Computed values

1. Cd₈Te₇Se(110) surface (space group F4̄3m), terminated by Cd₄Te₃Se over Cd₄Te₄, from the bulk band edges: HSE06 E_vac − E_CBM 4.36 eV
2. La₃Mn₂Sb₃O₁₄(101̄4) surface (space group R3̄m), terminated by a half layer of O over 2 O and LaMn₂Sb, from the bulk band edges: HSE06 E_vac − E_CBM 3.10 eV
3. CsH3P2O6 (space group P-1), (110) surface, ending in H over O, from the bulk band edges: r2SCAN E_vac − E_CBM -0.27 eV
4. Ag2SO3 (space group P21/c), (001) surface, ending in O over Ag, from the bulk band edges: HSE06 E_vac − E_CBM 3.31 eV
5. Sr₄BiPO(110) surface (space group I4mm), terminated by a half layer of Sr over Sr₂BiPO, from the bulk band edges: HSE06 E_vac − E_CBM 0.86 eV
6. mullite-type Bi₂Fe₂Ga₂O₉(100) surface, terminated by Bi over GaO, from the bulk band edges: HSE06 E_vac − E_CBM 2.24 eV
7. Ba₈Al₁₀O₅(BO₃)₁₂(001) surface (space group P1̄), terminated by 2 Ba over O₆B, from the bulk band edges: r2SCAN E_vac − E_CBM -0.40 eV
8. Al₄Sb₃As(210) surface (space group P4̄3m), terminated by Al over SbAs, from the bulk band edges: r2SCAN+rVV10 E_vac − E_CBM 3.84 eV
9. GaAlN2 (space group I-42d), (102) surface, ending in GaAlN2 over GaAlN2, from the bulk band edges: r2SCAN E_vac − E_CBM 2.82 eV
10. MgRuO₄(110) surface (space group P2/c), terminated by 4 O over Mg₂Ru₂, from the bulk band edges: HSE06 E_vac − E_CBM 5.81 eV
11. Hf3GeO8 (space group I-42m), (001) surface, ending in 2 O over 2 Hf, from the bulk band edges: HSE06 E_vac − E_CBM 2.53 eV
12. MgZn₇O₈(112̄0) surface (space group P3m1), terminated by MgZn₃O₄ over Zn₄O₄, from the bulk band edges: HSE06 E_vac − E_CBM 3.93 eV
13. LaS2 (space group Pnma), (010) surface, ending in S over La, from the bulk band edges: r2SCAN E_vac − E_CBM 4.72 eV
14. Ba₄CaS₅(101̄10) surface (space group R3̄m), terminated by Ba₄CaS₅ over Ba₄CaS₅, from the bulk band edges: r2SCAN+rVV10 E_vac − E_CBM 2.21 eV
15. TiS3 (space group P21/m), (10-1) surface, ending in half a plane of S over Ti, half a plane of S and S, from the bulk band edges: HSE06 E_vac − E_CBM 4.53 eV
16. inverse spinel dizinc stannate(101) surface (space group Imma), terminated by a half layer of Zn over Zn and 4 O, from the bulk band edges: HSE06 E_vac − E_CBM 3.14 eV [expt.: Zn2SnO4 (Fd-3m): electron affinity = 4.33 eV]
17. neodymium metaphosphate(001) surface (space group C222₁), terminated by a half layer of O over O and PO₃, from the bulk band edges: r2SCAN (remark: 4f levels left out) E_vac − E_CBM 1.38 eV
18. Cu₂InAlTe₄(101) surface (space group I4̄), terminated by Te over Al, from the bulk band edges: HSE06 E_vac − E_CBM 3.79 eV
19. Mg6Sn2Ge (space group Immm), (001) surface, ending in half a plane of Mg2Ge over Mg2Sn, from the bulk band edges: r2SCAN E_vac − E_CBM 3.26 eV
20. LaV₃O₉(010) surface (space group P2₁/m), terminated by O over V, from the bulk band edges: r2SCAN E_vac − E_CBM 5.09 eV
21. SrRu2O6 (space group P63/mcm), (10-10) surface, ending in half a plane of SrO2 over Ru, from the bulk band edges: r2SCAN E_vac − E_CBM 4.91 eV
22. Ga₄Sb₃As(110) surface (space group P4̄3m), terminated by Ga₂SbAs over Ga₂Sb₂, from the bulk band edges: HSE06 E_vac − E_CBM 4.34 eV
23. hafnium(IV) sulfide(111) surface (space group Fd3̄m), terminated by a half layer of Hf over 4 S, from the bulk band edges: HSE06 E_vac − E_CBM 3.64 eV
24. C₂₄H₁₈CuN₂O₈(101) surface (space group P1̄), terminated by OH (out of OH₂) over C₂OH (out of C₃OH), C₅O₂H₃ (out of C₅O₂NH₄) and Cu, from the bulk band edges: HSE06 E_vac − E_CBM 4.07 eV
25. HgCdO₂(101̄4) surface (space group R3̄m), terminated by O over HgCd, from the bulk band edges: r2SCAN E_vac − E_CBM 5.66 eV
26. BaP₁₀(011) surface (space group Cmc2₁), terminated by 2 P over P, from the bulk band edges: HSE06 E_vac − E_CBM 4.27 eV
27. MgGa2V3O8 (space group C2/m), (001) surface, ending in Ga over 4 O, from the bulk band edges: r2SCAN E_vac − E_CBM 3.86 eV
28. nickel(II) metaphosphate(110) surface (space group C2/c), terminated by Ni over a half layer of Ni and O, from the bulk band edges: HSE06 E_vac − E_CBM 2.29 eV
29. Na₂CuV₂O₄F₆·2H₂O(001) surface (space group P2₁/c), terminated by H over H and O, from the bulk band edges: r2SCAN E_vac − E_CBM 4.51 eV
30. sodium lithium carbonate(011) surface (space group P1), terminated by Na over O, from the bulk band edges: r2SCAN E_vac − E_CBM -0.31 eV
31. NH₄Sn(SO₄)F(010) surface (space group P2₁/c), terminated by H over N, from the bulk band edges: HSE06 E_vac − E_CBM 0.78 eV
32. C₄H₁₂N₂O₁₀P₂V₂(001) surface (space group P2₁/c), terminated by a half layer of H over 2 H and VO, from the bulk band edges: r2SCAN+U+rVV10 E_vac − E_CBM 2.80 eV